DFT results

Crystal  Symmetry  Functional  Median optical transition energy E_med [eV]
orthorhombic In5P3S3  Pmm2  sX-LDA  5.047
rhombohedral Al6N5P  R3  DFT (PBEsol)  6.906